With r2SCAN+rVV10, we obtain for WAlO5 (P21, no. 4) a crystallographic density Dx of 6.41 g cm⁻³, an energy relative to competing phases of 47 meV per atom and a cohesive energy Ec of 6.26 eV/atom.